Simulation summary

Task: estimate the ωB97M-V//ωB97X-D3(BJ) result for the protolytic elimination of HCl from RuCl3F + HF to form RuCl2F2 in the gas phase (remark: this method missed its lab check on transition metals' reaction enthalpies; a ground state's spin is unsure).
Answer: enthalpy of reaction at 298 K 50.2 kJ/mol, Gibbs free energy of reaction at 100 °C and 1 bar 44.9 kJ/mol, Gibbs free energy of reaction at 200 °C and 1 bar 43.2 kJ/mol, Gibbs free energy of reaction at 300 °C and 1 bar 41.5 kJ/mol and Gibbs free energy of reaction at 400 °C and 1 bar 39.7 kJ/mol

Q: What does PW6B95-D3(BJ)//ωB97X-D3(BJ) give for SiH2Cl2 oxidative addition at Ir(Me-amd)(CO)2 forming IrH(Me-amd)(SiHCl2)(CO)2 in the gas phase (Me-amd: N,N'-dimethylacetamidinate) (remark: the same calculation in ωB97M-V missed its lab check on transition metals' reaction enthalpies)?
A: The enthalpy of reaction at 298 K is -72.8 kJ/mol.

Q: What does PBE0-D3(BJ)//ωB97X-D3(BJ) give for the addition channel of the gas-phase MoO2Br2 + H2S reaction leading to MoO(OH)(SH)Br2 (remark: not checked against measurements)?
A: The enthalpy of reaction at 298 K is 12.6 kJ/mol.

Task: estimate the r2SCAN-D4//ωB97X-D3(BJ) result for the vapor-phase ligand metathesis of WH2Br3 with SiH4 giving WH3Br2 and SiH3Br (remark: not checked against measurements; strong spin-orbit coupling is left out).
Answer: enthalpy of reaction at 298 K 37.6 kJ/mol

Q: What does ωB97M-V//ωB97X-D3(BJ) give for the vapor-phase ligand metathesis of Ti(CH3)Cl3 with SiH2I2 giving TiCl3I and SiH2ICH3 (remark: not checked against measurements)?
A: The enthalpy of reaction at 298 K is -64.8 kJ/mol, the Gibbs free energy of reaction at 100 °C and 1 bar is -64.2 kJ/mol, the Gibbs free energy of reaction at 200 °C and 1 bar is -63.7 kJ/mol, the Gibbs free energy of reaction at 300 °C and 1 bar is -63.2 kJ/mol and the Gibbs free energy of reaction at 400 °C and 1 bar is -62.5 kJ/mol.

Task: estimate the CCSD(T)//ωB97X-D3(BJ) result for the vapor-phase ligand metathesis of WH2Cl4 with AlH3 giving WH3Cl3 and AlH2Cl (remark: not checked against measurements).
Answer: enthalpy of reaction at 298 K -124.6 kJ/mol

Task: estimate the r2SCAN-D4//ωB97X-D3(BJ) result for the gas-phase ligand exchange Rh(Me-amd)(CO)2 + SiH2Cl2 → RhCl(CO)2 + SiH2ClN(C(CH3)(NCH3))(CH3) (Me-amd: N,N'-dimethylacetamidinate) (remark: not checked against measurements).
Answer: enthalpy of reaction at 298 K 67.8 kJ/mol

Task: estimate the ωB97M-V//ωB97X-D3(BJ) result for Co(acac)2 + SiH2Cl2 → Co(acac)Cl + SiH2ClOC(CH3)(CHC(CH3)(O)) (gas phase) (acac: acetylacetonate) (remark: not checked against measurements).
Answer: enthalpy of reaction at 298 K 47.8 kJ/mol, Gibbs free energy of reaction at 100 °C and 1 bar 38.4 kJ/mol, Gibbs free energy of reaction at 200 °C and 1 bar 35.8 kJ/mol, Gibbs free energy of reaction at 300 °C and 1 bar 33.3 kJ/mol and Gibbs free energy of reaction at 400 °C and 1 bar 30.7 kJ/mol

Task: estimate the CCSD(T)//ωB97X-D3(BJ) result for the gas-phase ligand exchange Al(CH3)2Cl + SiH(CH3)3 → AlH(CH3)2 + SiCl(CH3)3 (remark: not checked against measurements).
Answer: enthalpy of reaction at 298 K 60.3 kJ/mol

Q: What does PW6B95-D3(BJ)//ωB97X-D3(BJ) give for the protolytic elimination of HF from RhF6 + PH3 to form Rh(PH2)F5 in the gas phase (remark: the same calculation in ωB97M-V missed its lab check on transition metals' reaction enthalpies; a species has a lower, rearranged form; a species is a high-lying quartet, not what would really form)?
A: The enthalpy of reaction at 298 K is -191.1 kJ/mol.

Q: What does r2SCAN-D4//ωB97X-D3(BJ) give for the protolytic elimination of HF from Ti(OH)3F + H2O to form Ti(OH)4 in the gas phase (remark: the same calculation in ωB97M-V missed its lab check on transition metals' reaction enthalpies)?
A: The enthalpy of reaction at 298 K is 55.6 kJ/mol.

Task: estimate the PBE0-D3(BJ)//ωB97X-D3(BJ) result for the gas-phase abstraction WH2Cp2 + O → WHCp2 + OH (remark: the same calculation in ωB97M-V missed its lab check on transition metals' reaction enthalpies; strong spin-orbit coupling is left out).
Answer: enthalpy of reaction at 298 K -126.6 kJ/mol